{"compound": "RuCoNiAl3", "space_group": "P4mm", "method": "MACE-MPA-0 (machine-learned potential)", "bulk modulus [GPa]": 178}
{"compound": "CdAlS2F", "space_group": "P4/mmm", "method": "DFT-LDA", "bulk modulus [GPa]": 107}
{"compound": "Bi4PO4I", "space_group": "C2/m", "method": "SevenNet-l3i5 (machine-learned potential)", "bulk modulus [GPa]": 47}
{"compound": "ordered Al0.75In0.25N", "space_group": "Pm-3m", "method": "r²SCAN", "bulk modulus [GPa]": 245}
{"compound": "Cs2ClBr", "space_group": "R-3m", "method": "PET-OMat-S+D3(BJ) (machine-learned potential)", "bulk modulus [GPa]": 12}
{"compound": "ordered Ga0.75Al0.25P", "space_group": "P-4m2", "method": "GFN1-xTB (tight binding)", "bulk modulus [GPa]": 70}
{"compound": "SnSi4C3Ge2", "space_group": "R3m", "method": "PET-MAD-S 1.6 (machine-learned potential)", "bulk modulus [GPa]": 122}
{"compound": "LiAgIn2Te4", "space_group": "I-4", "method": "PET-OMat-S (machine-learned potential)", "bulk modulus [GPa]": 27}
{"compound": "Co2FeCd", "space_group": "P4/mmm", "method": "MACE-MPA-0 (machine-learned potential)", "bulk modulus [GPa]": 144}
{"compound": "Li7Ge2", "space_group": "Cmmm", "system": "on the lattice of Li7Sn2", "method": "PET-OMAD-S (machine-learned potential)", "bulk modulus [GPa]": 16}
{"compound": "rock-salt HfN", "method": "GGA-PBEsol", "bulk modulus [GPa]": 286, "measured": "bulk modulus = 260 GPa"}
{"compound": "In3PAs2", "space_group": "Imm2", "method": "PET-OMat-S (machine-learned potential)", "bulk modulus [GPa]": 51}